Calculated properties

α-B2BaO4 by DFT (r2SCAN) -> shear modulus of elasticity 16 GPa, Young's modulus 43 GPa; vs expt.: B2BaO4 (phase not stated): shear modulus = 11 GPa, Young's modulus = 30 GPa
β-F2Kr by r2SCAN+rVV10 -> splitting between the lowest and next conduction bands at the conduction band minimum 0.84 eV, smallest separation ΔE_min to the next band for near-edge hole states 0.74 eV, m_h* along the lightest direction 1.29 m₀, largest principal effective mass of holes 3.43 m₀, energy separation between the VBM and the opposite-spin valence band edge 0.00 eV, energy separation to the next band at the valence band maximum 1.05 eV
hexagonal C3Mo2Tc2 (P6_3/mmc, #194) by DFT (PBEsol) -> net magnetic moment μ 0.00 μ_B/atom
orthorhombic AlCsO4Te (Pnma, #62) by DFT (r2SCAN) -> shear modulus of elasticity 13 GPa, Young's modulus 34 GPa
monoclinic O9Si4Sr (C2, #5) by DFT (r2SCAN) -> net magnetic moment μ 0.00 μ_B/atom
orthorhombic Bi3LiO8(010) surface (Cmmm, #65) by r2SCAN+rVV10 -> ionization potential (IP) 7.87 eV
tetragonal BiIn (P4/nmm, #129) by rev-vdW-DF2 -> net magnetic moment μ 0.00 μ_B/atom
orthorhombic AlCo2Ho2(001) surface (Immm, #71) by RPBE -> E_ads(N) from RPBE -1.47 eV
monoclinic Al2AsInSe4Zn (C2, #5) by r2SCAN+rVV10 -> compression modulus 49 GPa
monoclinic AlB6Mn5 (P2_1/m, #11) by DFT (r2SCAN) -> mean atomic volume 8.4 Å³/atom
BeHfN2 (Cm) by DFT (r2SCAN) -> heat of formation -1.46 eV/atom
monoclinic As7ISr2 (P2_1/m, #11), H(i) by the study of a defect (r2SCAN, against HSE06's band edges) -> mid-gap defect formation energy in the most favourable chemical-potential limit 1.20 eV, H⁺ interstitial formation energy at the valence band edge 0.46 eV